Calculated properties

- Ag<sub>2</sub>ZnC<sub>2</sub>O<sub>6</sub> (space group C2/m, #12): r2SCAN with spin–orbit coupling spin splitting of the valence band 0.00 meV, valence-band spin-splitting strength α<sub>v</sub> 0.00 eV Å, spin splitting of the conduction band 0.00 meV, spin-splitting coefficient α for conduction electrons 0.00 eV Å
- C6H4Cl8N2P4 (space group P21/c): r2SCAN with spin–orbit coupling spin splitting of the valence band 0.00 meV, valence-band spin-splitting strength α<sub>v</sub> 0.00 eV Å, spin splitting of the conduction band 0.00 meV, spin-splitting coefficient α for conduction electrons 0.00 eV Å
- Bi7O5F11 (space group C2): r2SCAN with spin–orbit coupling spin splitting of the valence band 20 meV, spin splitting of the conduction band 44 meV, spin-splitting coefficient α for conduction electrons 0.28 eV Å
- Sr<sub>3</sub>Tl<sub>2</sub>Cl<sub>8</sub> (space group C2/m, #12): r2SCAN with spin–orbit coupling spin splitting of the valence band 0.00 meV, valence-band spin-splitting strength α<sub>v</sub> 0.00 eV Å, spin splitting of the conduction band 0.00 meV, spin-splitting coefficient α for conduction electrons 0.00 eV Å
- Sn<sub>4</sub>OS<sub>3</sub> (space group Pmn2<sub>1</sub>, #31): r2SCAN with spin–orbit coupling spin splitting of the valence band 0.00 meV, spin splitting of the conduction band 0.00 meV, spin-splitting coefficient α for conduction electrons 0.11 eV Å
- SeI<sub>3</sub> (space group C2/m, #12): r2SCAN with spin–orbit coupling spin splitting of the valence band 0.00 meV, valence-band spin-splitting strength α<sub>v</sub> 0.00 eV Å, spin splitting of the conduction band 0.00 meV, spin-splitting coefficient α for conduction electrons 0.00 eV Å
- C6H4Ag2AsNO6 (space group P21): r2SCAN with spin–orbit coupling spin splitting of the valence band 6 meV, spin splitting of the conduction band 0.00 meV
- CuPO<sub>3</sub> (space group C2/m, #12): r2SCAN with spin–orbit coupling spin splitting of the valence band 0.00 meV, valence-band spin-splitting strength α<sub>v</sub> 0.00 eV Å, spin splitting of the conduction band 0.00 meV, spin-splitting coefficient α for conduction electrons 0.00 eV Å
- CdI<sub>2</sub> (space group R-3m, #166): r2SCAN with spin–orbit coupling spin splitting of the valence band 0.00 meV, valence-band spin-splitting strength α<sub>v</sub> 0.00 eV Å, spin splitting of the conduction band 0.00 meV, spin-splitting coefficient α for conduction electrons 0.00 eV Å
- fluorite-type PbF<sub>2</sub>: r2SCAN with spin–orbit coupling spin splitting of the valence band 0.00 meV, valence-band spin-splitting strength α<sub>v</sub> 0.00 eV Å, spin splitting of the conduction band 0.00 meV, spin-splitting coefficient α for conduction electrons 0.00 eV Å
- NbCs<sub>2</sub>SCl<sub>5</sub> (space group I4mm, #107): r2SCAN with spin–orbit coupling spin splitting of the valence band 0.00 meV, spin splitting of the conduction band 0.00 meV
- LiAgMgBr4 (space group Imma): r2SCAN with spin–orbit coupling spin splitting of the valence band 0.00 meV, valence-band spin-splitting strength α<sub>v</sub> 0.00 eV Å, spin splitting of the conduction band 0.00 meV, spin-splitting coefficient α for conduction electrons 0.00 eV Å